Formula & Space group & Theory & Real part of the dielectric constant at a wavelength of 633 nm & Imaginary relative permittivity (2nk) at 633 nm \\
\hline
MAX-phase Ti2GaN & - & r²SCAN & 6.9 & 22 \\
Ti2RhPt5 & No. 55 & r²SCAN & 16 & 43 \\
Cu3Ag & No. 11 & r²SCAN & -12 & 7.7 \\
HfTi3Sb2 & I4mm & r²SCAN & -1.1 & 15 \\
Y4Sn3 & No. 220 & r²SCAN & 3.0 & 17 \\
Ba2Mg12Ag5 & R-3m & r²SCAN & -14 & 17 \\
HfMnSb2 & P-3m1 & r²SCAN & 4.5 & 15 \\
Ir5Al6 & Immm & r²SCAN & 6.1 & 20 \\
Y3Ni4B4C3 & No. 139 & r²SCAN & 2.7 & 22 \\
La6As2TeSe3 & C2/m & r²SCAN+rVV10 & 3.3 & 1.7 \\
Ba2MgPtO6 & No. 225 & r²SCAN & 0.69 & 2.4 \\
Zr2Rh3Ge & No. 194 & r²SCAN & -5.9 & 29 \\
AgAuZn14 & No. 38 & r²SCAN & -33 & 35 \\
Ni4PdAlP & P4/mmm & r²SCAN & -9.4 & 25 \\
Ni3Al15Ge4 & No. 229 & r²SCAN & 1.5 & 43 \\
Ta5Ir4Au & No. 123 & r²SCAN & 8.5 & 14 \\
LaScCo4B4 & P4/mmm & r²SCAN & 0.32 & 20 \\
Ba2Zn3Ga5 & P-4m2 & r²SCAN & -5.2 & 22 \\
BaPt2O4 & No. 88 & r²SCAN & 1.3 & 0.71 \\
Ca2RhP & R3m & r²SCAN+rVV10 & -2.4 & 4.7 \\
Nb6PdPt & No. 139 & r²SCAN & -7.3 & 34 \\
Ba2Pt4AgIn3 & No. 115 & r²SCAN & -6.0 & 12 \\
neodymium hexaboride (NdB6) & No. 221 & r²SCAN & -0.10 & 1.0 \\
TmHg & No. 221 & r²SCAN & 1.2 & 17 \\
Ni9Zn2Al & No. 123 & r²SCAN & -11 & 21 \\
Sr2BiO4 & No. 55 & r²SCAN & 4.8 & 0.04 \\
Ca3Mg7In4 & C2/m & r²SCAN & -9.5 & 20 \\
Pt9CuSb2 & P4/mmm & r²SCAN & 0.50 & 39 \\
Ba2Zr6O13 & C2/m & r²SCAN & 3.5 & 0.60 \\
La3Sb & No. 221 & r²SCAN+rVV10 & -12 & 15 \\
WMoCr & No. 156 & r²SCAN & 4.8 & 31 \\
Sr2AgAuSb2 & No. 187 & r²SCAN+rVV10 & 27 & 13 \\